r2SCAN ΔSCF on r2SCAN+rVV10 geometries gives a surface O atom (bonded to Hf, and to Hf of the adsorbate; 0.3 Å below the adsorbate-free surface's top heavy atom) beside the adsorbed product of the step O-H* + O-HfCl3* → (O)2HfCl2* + HCl (earlier: HfCl4 binds at O-H and loses Cl as HCl) on HfO₂ (amorphous, 6.7 surface OH per nm²) (at a coverage of 0.84/nm²) (remark: its lab check passed, but had no case like this; one small patch, and a learned potential made the glass; the product may have lower forms) an O 1s core ionization energy (relative to the vacuum level of the surface with no adsorbate, calibrated using one experimental peak) of 534.13 eV, a ΔBE(O 1s) vs. the substrate peak of -0.22 eV, an O 1s CLS in the initial-state approximation, relative to the substrate peak of -0.39 eV and a relaxation contribution to the O 1s chemical shift with respect to the substrate peak of 0.17 eV.